Within r2SCAN, Mg₄RhPd₂Au in R3̄m (+1% uniaxial strain along [0001]) is found to have a lattice parameter along the a axis of 4.459 Å, a lattice constant c of 22.14 Å, a calculated density of 7.973 g/cc, an avg. NN distance r_NN of 2.709 Å, a d_min(Rh–first shell) of 2.694 Å and a longest Rh–neighbour distance in the first coordination sphere of 2.714 Å.

Hf₂GaN in P6₃/mmc was studied in AM05, where its atomic volume equals 15.0 A^3/atom.

ScHfNO2 in I212121 was studied in r²SCANh, where its calculated band gap E_g equals 3.44 eV.

Within PBEsol, CdAlGeN₃ in P2₁ is found to have a mean high-frequency relative permittivity of 5.873 and a long-wavelength index of refraction (isotropic average) of 2.423.

Within PBEsol, La₆Cu₂SiGeSe₁₄ in P3 is found to have a m_e* of 0.76 m0.

Within PBEsol, CsPH₂ in Imm2 is found to have a low-frequency dielectric constant of 6.5.

Within r2SCAN, NaMoCl₆ in R3̄ (+3% uniaxial strain along [0001], other dimensions held) is found to have a density of states within about 0.2 eV of the Fermi energy of 0.603 states/eV per atom, a near-E_F spin polarization of 100 %, a largest on-site spin moment of 0.836 μ_B, an energy relative to the unstrained structure of 1.670 meV atom⁻¹ and a uniaxial tensile stress (negative in compression) of 0.658 GPa.

Within PBEsol, hafnium diselenide in Pbca (remark: without LO-TO splitting) is found to have a highest Γ-point phonon frequency of 241 1/cm.

Within r²SCAN+SOC, SrGa2B2N in I4/mmm (at 5 GPa) is found to have a density of states within about 0.2 eV of the Fermi energy of 0.186 states/eV per atom.

Within WC, Ni3Si in Pm-3m (+4.5% shear strain between [110] and [001]) is found to have a density of states within about 0.2 eV of the Fermi energy of 0.550 states/eV per atom, an average band velocity magnitude at E_F of 1.525 10⁵ m/s, an energy relative to the unstrained structure of 9.879 meV atom⁻¹ and a τ_shear of 6.939 GPa.

Ag2SnSeTe2 in Cmc21 was studied in r²SCAN+D3(BJ) (remark: doubtful: it includes the strain energy of another functional's geometry), where its enthalpy of formation equals -0.16 eV per atom.

CaNiAg₄ in P6̄m2 was studied in HSE06, where its density of states within about 0.2 eV of the Fermi energy equals 0.270 states/eV per atom.

SnSi₃ in P3m1 (+0.75% biaxial strain in the (0001) plane) was studied in HSE06 (remark: doubtful), where its calculated band gap E_g equals 0.59 eV.

K₂CaMgP₂ in P4̄m2 was studied in HSE06, where its calculated band gap E_g equals 2.29 eV.

YScCuAg in F-43m (on the lattice of YScAuAg) was studied in vdW-DF3-opt1, where its density of states within about 0.2 eV of the Fermi energy equals 0.692 states/eV per atom and its average band velocity magnitude at E_F equals 4.417 10⁵ m/s.

Within r2SCAN, ZrNbSe₄ in I4̄m2 (-0.5% uniaxial strain along [001]) is found to have a density of states within about 0.2 eV of the Fermi energy of 0.476 states/eV per atom, a directionally averaged bare plasma frequency of 2.554 eV, a Drude ħω_p (ab-plane component) of 2.897 eV, an orientationally averaged ρλ figure of merit of 28.45 10⁻¹⁶ Ω m², a basal-plane ρλ of 22.50 10⁻¹⁶ Ω m² and a ρλ along the c-axis of 60.38 10⁻¹⁶ Ω m².

Within PET-OMat-S (machine-learned potential), Cr3WSb8 in P422 (-2.4% biaxial strain in the (110) plane) is found to have an energy relative to the unstrained structure of 18.81 meV atom⁻¹ and a mean in-plane stress σ_∥ (positive = tensile) of -6.095 GPa.

Sr3Ca3Ga4As8 in C2 was studied in HSE06, where its calculated density equals 4.507 g/cc, its avg. NN distance r_NN equals 2.649 Å, its lattice parameter along the a axis equals 13.28 Å, its cell parameter along the b axis equals 10.36 Å, its lattice constant c equals 6.756 Å and its β (conventional cell) equals 90.82 degrees.

Cu₃AgCl₄ in I4̄2m was studied in PBEsol+D3 (remark: without LO-TO splitting), where its highest Γ-point phonon frequency equals 277 1/cm.

Within PBEsol, In₄Sb₃P in Cm (+1% uniaxial strain along [001]) is found to have a frequency of the lowest Γ-point optical mode (negative values denote imaginary frequencies) of 26.57 1/cm.

Within r2SCAN, Ti2Ta2Mo in P-1 is found to have a lattice parameter along the a axis of 3.208 Å, a cell parameter along the b axis of 5.391 Å, a lattice constant c of 5.406 Å, a calculated density of 10.78 g/cc, an avg. NN distance r_NN of 2.705 Å and a Mo–neighbour distance averaged over the 8 closest atoms of 2.708 Å.

LiCa₂PSe in P4/mmm (-1.5% biaxial strain in the (001) plane) was studied in r2SCAN, where its lattice parameter along the a axis equals 5.333 Å, its lattice constant c equals 4.474 Å, its calculated density equals 2.572 g/cc, its avg. NN distance r_NN equals 2.657 Å, its d_min(Ca–first shell) equals 2.666 Å and its longest Ca–neighbour distance in the first coordination sphere equals 2.666 Å.

Within MS2, PbGe₄ in R3m is found to have an atomic volume of 26.3 A^3/atom.

Within optPBE-vdW, distrontium cuprate in Immm is found to have a density of states within about 0.2 eV of the Fermi energy of 0.128 states/eV per atom.